DFT results

transition state of the gas-phase ligand exchange TaH3Cp2 + AlH3 → TaH4Cp + AlH2Cp, step 1 of the 2-step singlet mechanism / ωB97X-D3(BJ) / r(Ta–C) of the scissile bond 2.41 Å / Mayer bond order (MBO) of the Ta–C bond cleaved during the reaction 1.12 / r(Al–H) of the scissile bond 1.73 Å / Mayer bond order (MBO) of the Al–H bond cleaved during the reaction 0.36 / r(Ta–H) for the bond made in the reaction 1.81 Å / Mayer bond order of the new Ta–H bond made by the reaction 0.58